First-principles data

C2H6Cd (space group P21/c, no. 14) by optB86b-vdW -> electron effective mass m* 0.78 m₀